When triclinic C14H12Cl6Si2 (P-1, no. 2) is calculated with HSE06+D3, the calculated minimum direct energy gap is 5.247 eV.

When monoclinic MnFe5CoGe (P2/m, no. 10) (+1% (100) biaxial strain) is calculated with PBEsol+DMFT, the largest paramagnetic-state d-shell local moment at long times is 3.039 μ_B and the largest instantaneous d-electron local moment is 3.326 μ_B.

We ran DFT-PBEsol on HgN2 (C2/m) (at 0.5 GPa) (remark: doubtful: the gap is so narrow that the bands may be inverted) and found that its conduction-band effective mass is 0.07 mₑ.

When trigonal Sr2LaFe3O9 (P-3m1, no. 164) (-1% (0001) biaxial strain) is calculated with DFT-r2SCAN, the unit cell dimension a is 5.395 angstrom, the lattice constant c is 6.705 angstrom, the crystal density is 6.148 g/cm³, the average nearest-neighbour interatomic distance is 2.068 angstrom, the minimum distance from Fe to its nearest neighbors is 1.907 angstrom and the maximum first-shell bond length around iron is 1.924 angstrom.